Simulation summary

Task: estimate the HISS result for a vacancy of In in InGaZnO4 (P2/m) (with its cations ordered, on the In site with 6 O neighbours at a mean 2.19 Å, net spin 2 μB at charge -1 and 1 μB at charge -2) (remark: one charge is never the lowest (negative U); such values missed their lab check).
Answer: lattice relaxation energy in charge state -1, starting from the relaxed structure of charge state -2 1.27 eV, Huang–Rhys factor for lattice relaxation after the charge-state change -2 → -1, evaluated in charge state -1 40, accepting-mode phonon energy ħΩ for charge state -1, along the -1/-2 configuration coordinate 28 meV, lattice relaxation energy in charge state -2, starting from the relaxed structure of charge state -1 1.38 eV, Huang–Rhys factor for lattice relaxation after the charge-state change -1 → -2, evaluated in charge state -2 37 and accepting-mode phonon energy ħΩ for charge state -2, along the -1/-2 configuration coordinate 33 meV

Q: What does r2SCAN+rVV10 give for an N atom (in C6H19GaN3; bonded to 2 C and Ga; accepting an H bond from O) of reacted Ga(NMe2)3 (turned into C6H19GaN3 (with H from the slab, on O)) on (101) surface of α-cristobalite SiO$_2$ with a single-silanol density of 4.9 nm⁻² (adsorbate coverage of 0.61 per nm²) (remark: other products may be lower)?
A: The smallest bond length d(N–C) is 1.46 angstrom, the maximum N–C bond length is 1.47 angstrom, the N-Ga bond distance is 1.91 angstrom, the H···acceptor distance of the hydrogen bond accepted from O is 1.46 angstrom and the vertical distance above the highest heavy atom of the adsorbate-free surface is 1.9 angstrom.

Q: What does transition-state theory on HSE06-D3(BJ)//r2SCAN+rVV10 give for the reaction O-H* + Ru(EtCp)(dmpd) → O-Ru(EtCp)* + Hdmpd (Ru(EtCp)(dmpd) = (2,4-dimethylpentadienyl)(ethylcyclopentadienyl)ruthenium) on a-HfO$_2$ (6.7 OH/nm²) (at a gas pressure of 10 Pa, in a 1.19 nm² simulation cell) (remark: r2SCAN+rVV10 missed its lab check on sticking probabilities; one patch of a glass that a learned potential made)?
A: The Arrhenius activation energy E$_a$ with the adsorbed state as initial state, T = 250 °C is 1.54 eV, the base-10 logarithm of the unimolecular rate constant from the adsorbed state in s⁻¹ at 250 °C is -2.9, the log10(k$_{rev}$/s⁻¹) at 250 °C is 7.7 and the log10 γ (γ = reaction probability per collision) at 250 °C is -6.4.

Q: What does r2SCAN+rVV10//rev-vdW-DF2 give for *CHOH → *COH + *H over Ru(10$\bar{1}$1) (remark: not checked against measurements)?
A: The surface reaction energy ΔE, each adsorbate in its own cell is -1.19 eV.